DFT results

* YCuIn2 (I4/mmm): anisotropic Eliashberg theory in r2SCAN superconducting temperature by anisotropic Eliashberg theory in r2SCAN 0.0 K
* LaTeCl (P4/nmm): AMSET without the carriers' screening of phonons (r2SCAN's bands fitted to HSE06's, with spin-orbit coupling) share of polar phonons in the pure crystal's scattering of holes at 600 K 99 %, ratio of the best axis's peak power factor with holes at 600 K by AMSET to the worst axis's at that doping 2.3, peak power factor with holes at 600 K by AMSET along the best axis 8.1 μW/(cm K²), conductivity with 10¹⁹ holes per cm³ at 600 K by AMSET 20 S/cm, mobility with 10¹⁹ holes per cm³ at 600 K by AMSET 12 cm²/(V s)
* PbCu3Mg3Cd2V6O24 (P1): r2SCAN+U formation energy -2.14 eV per atom
* Sc2Cu3 (I4/mmm): DFT (r2SCAN) volume 15.7 Å³ per atom
* InAsO3 (Pnma), temperature: 300: Boltzmann equation in PET-MAD, on a structure that the potential relaxed and DFT didn't mean lattice thermal conductivity at 300 K by the Boltzmann equation in a learned potential 9.11 W/(m K), lattice thermal conductivity in its best direction at 300 K by the Boltzmann equation in a learned potential 9.82 W/(m K), lattice thermal conductivity in its worst direction at 300 K by the Boltzmann equation in a learned potential 7.91 W/(m K), ratio of the best direction's lattice thermal conductivity to the worst's at 300 K by the Boltzmann equation in a learned potential 1.24, mean lattice thermal conductivity with one isotope of each element at 300 K by the Boltzmann equation in a learned potential 9.11 W/(m K), mean width of the phonons, as a share of their frequency, at 300 K by the Boltzmann equation in a learned potential 1.73 %
* (100) BaBi3 surface (Pm-3m): r2SCAN+rVV10 surface energy 0.58 J/m²
* InAlN2 (Pmc21): Boltzmann equation in r2SCAN share of the lattice thermal conductivity that is tunnelling between modes at 300 K by the Boltzmann equation in r2SCAN 0.00 %, ratio of the best direction's lattice thermal conductivity to the worst's at 300 K by the Boltzmann equation in r2SCAN 1.56, lattice thermal conductivity in r2SCAN at 300 K in the worst direction 62.6 W/(m K), mean width of the phonons, as a share of their frequency, at 300 K by the Boltzmann equation in r2SCAN 0.40 %, mean lattice thermal conductivity at 300 K by the Boltzmann equation in r2SCAN 75.29 W/(m K)
* Hf3TaC4 (R-3m), (01-18) surface: DFT (r2SCAN) work function 3.65 eV